First-principles data

ReS4V, 2D sheet, uniaxially strained by +4.5% along a shortest lattice vector, transverse dimensions unchanged
functional: PBE
ionization potential: 5.6 eV

SSeSn, 2D sheet
functional: PBE
remark: doubtful
ionization potential: 6.4 eV

BiSb3Te6, sheet, +0.5% biaxial strain in its plane
functional: PBEsol+D3(BJ)
ionization potential: 5.1 eV

TiS2 (titanium disulphide), 2D sheet
functional: PBE
ionization potential: 5.8 eV

AlGaIn2Se6, 2D sheet, +3% in-plane biaxial strain
functional: HSE06
ionization potential: 6.1 eV

In3Se2S, sheet
functional: PBE
remark: doubtful
ionization potential: 6.0 eV

GeI2LaLu, 2D sheet, +2.4% in-plane biaxial strain
functional: HSE06@PBE
remark: doubtful
ionization potential: 4.8 eV

CdCl2 (cadmium dichloride), 2D sheet
functional: r2SCAN+rVV10
ionization potential: 8.3 eV

AsSbSeTe2, 2D sheet, using the SbScSeTe2 cell parameters
functional: HSE06
remark: doubtful
ionization potential: 5.1 eV

Cu2S4Te, 2D sheet
functional: LDA
ionization potential: 5.7 eV

GaSe (gallium monoselenide), 2D sheet, uniaxial Δa/a_0 = +1%, with a the shortest lattice vector
functional: r²SCAN
ionization potential: 6.0 eV

Hf2S10Ti2Zr, 2D sheet, in-plane uniaxial ε = +1%, ⊥ shortest lattice translation
functional: r2SCAN+rVV10
ionization potential: 6.4 eV

MoS2 (moly disulfide), 2D sheet, uniaxial Δa/a_0 = +0.5%, with a the shortest lattice vector
functional: PBE0@PBE
ionization potential: 6.5 eV

MoS2SeTeW, 2D sheet, uniaxial Δa/a_0 = +0.8%, with a the shortest lattice vector
functional: HSE06@PBE
remark: doubtful
ionization potential: 6.1 eV

GeS2Se2Sn, 2D sheet
functional: HSE06
remark: doubtful
ionization potential: 6.7 eV

MoS2Se2W, 2D sheet, +1.5% in-plane biaxial strain
functional: optB86b-vdW
ionization potential: 5.7 eV